- Ti2Sn (space group P63/mmc), +3% uniaxial strain along [11-20]: r2SCAN+rVV10 D(E) averaged from about 0.2 eV below to about 0.2 eV above E<sub>F</sub> 0.508 states/eV per atom, strain energy 9.111 meV atom⁻¹, applied uniaxial stress (σ > 0 for tension) 5.394 GPa
- Ru<sub>2</sub>CuAl<sub>6</sub> (space group Immm), keeping the Ag<sub>2</sub>CuAl<sub>6</sub> lattice: DFT-HSE06 D(E) averaged from about 0.2 eV below to about 0.2 eV above E<sub>F</sub> 0.364 states/eV per atom
- Ta5CuAl4 (space group P4/mmm): DFT-r2SCAN D(E) averaged from about 0.2 eV below to about 0.2 eV above E<sub>F</sub> 0.494 states/eV per atom
- α-molybdenum diboride (space group P6/mmm), (11-20) in-plane biaxial strain of +3%: r2SCAN+D3(BJ) D(E) averaged from about 0.2 eV below to about 0.2 eV above E<sub>F</sub> 0.506 states/eV per atom, mean Fermi velocity ⟨v<sub>F</sub>⟩ 6.369 10⁵ m/s, strain energy 30.08 meV atom⁻¹, mean biaxial stress (tension positive) 17.81 GPa
- Cr3Si-type Mo<sub>3</sub>Pt, (001) in-plane biaxial strain of +2%: MS1 D(E) averaged from about 0.2 eV below to about 0.2 eV above E<sub>F</sub> 1.048 states/eV per atom, strain energy 20.56 meV atom⁻¹, mean biaxial stress (tension positive) 10.70 GPa
- NbZn<sub>2</sub>Al (space group P4/mmm): DFT-r2SCAN D(E) averaged from about 0.2 eV below to about 0.2 eV above E<sub>F</sub> 0.215 states/eV per atom, mean Fermi velocity ⟨v<sub>F</sub>⟩ 7.137 10⁵ m/s, Hill-averaged shear modulus G<sub>H</sub> 91.81 GPa, E<sub>VRH</sub> 224.9 GPa, c<sub>11</sub> 250.5 GPa, c<sub>12</sub> 80.52 GPa
- FePdAl<sub>2</sub> (space group P4/mmm): DFT-PBEsol D(E) averaged from about 0.2 eV below to about 0.2 eV above E<sub>F</sub> 0.292 states/eV per atom, mean Fermi velocity ⟨v<sub>F</sub>⟩ 4.750 10⁵ m/s, Hill-averaged shear modulus G<sub>H</sub> 102.2 GPa, E<sub>VRH</sub> 258.5 GPa, c<sub>11</sub> 293.6 GPa, c<sub>12</sub> 133.1 GPa
- W<sub>2</sub>CoB<sub>2</sub> (space group P4/mbm): MS-B86bl D(E) averaged from about 0.2 eV below to about 0.2 eV above E<sub>F</sub> 0.476 states/eV per atom